HfAuGa in F-43m, no. 216 by PBEsol => Δn (n<sub>e</sub> − n<sub>o</sub>) 0.000